gaseous ScCl3(NHMe2), name: trichloro(dimethylamine)scandium by ωB97X-D3(BJ) => zero-point energy EZP 2.721 eV
gaseous MoCp⁺, triplet, cation of: (cyclopentadienyl)molybdenum by ωB97X-D3(BJ) => zero-point energy EZP 2.281 eV
gaseous InH2Et, name: ethyldihydridoindium by ωB97X-D3(BJ) => zero-point energy EZP 2.077 eV
gaseous Ir(iPr-amd)⁻, doublet, rearranged, anion of: (N,N'-diisopropylacetamidinato)iridium by ωB97X-D3(BJ) (remark: a ground state's spin is unsure) => zero-point energy EZP 6.634 eV
gaseous TaO2I⁺, doublet, cation of: iododioxotantalum by ωB97X-D3(BJ) => zero-point energy EZP 0.173 eV
gaseous AlHF2, name: difluorohydridoaluminium by ωB97X-D3(BJ) => zero-point energy EZP 0.322 eV
gaseous Cu(acac)(N2)⁻, doublet, anion of: (acetylacetonato)(dinitrogen)copper by ωB97X-D3(BJ) (remark: the ion is at best metastable) => zero-point energy EZP 3.206 eV
gaseous SiCl3(NEt2)⁻, doublet, anion of: trichloro(diethylamino)silane by ωB97X-D3(BJ) => zero-point energy EZP 3.934 eV